DFT results

Compound & Space group & System & Functional & Result \\
\hline
lanthanum yttrium tantalum oxide LaYTa2O8 & No. 5 & - & DFT-HSE06 & lowest zone-center optical phonon frequency (negative if imaginary) 108.2 cm^-1 \\
Sc2InGaO6 & P-3m1 & -2% uniaxial strain along [0001] & MACE-MPA-0 (machine-learned potential) & lowest zone-center optical phonon frequency (negative if imaginary) 21.16 cm^-1 \\
YScO2S & No. 99 & - & DFT-PBEsol & lowest zone-center optical phonon frequency (negative if imaginary) 145.4 cm^-1; average high-frequency dielectric constant 5.019; mean phonon thermal conductivity κ_ph at a temperature of 300 K 13.99 W/mK; lattice thermal conductivity κ_⊥ (normal to c) at 300 K 16.25 W/mK; average lattice thermal conductivity of the isotopically pure crystal at 300 K 14.02 W/mK; orientationally averaged refractive index in the long-wavelength limit 2.240 \\
Mg2Cd4S3Se3 & No. 10 & - & DFT-PBEsol & lowest zone-center optical phonon frequency (negative if imaginary) 43.92 cm^-1 \\
lithium iron fluoride LiFeF6 & No. 148 & - & DFT-PBEsol & lowest zone-center optical phonon frequency (negative if imaginary) 82.27 cm^-1 \\
lead tungsten fluoride PbWF6 & No. 225 & using the CaWF6 cell parameters & DFT-PBEsol & lowest zone-center optical phonon frequency (negative if imaginary) -133.2 cm^-1 \\
potassium magnesium copper sulfide KMgCuS2 & No. 13 & pressurized to 1.5 GPa & DFT-HSE06 & lowest zone-center optical phonon frequency (negative if imaginary) 49.59 cm^-1 \\
ordered BaCaSi0.5Ge0.5Te4 & No. 6 & - & DFT-r2SCAN & lowest zone-center optical phonon frequency (negative if imaginary) -47.10 cm^-1 \\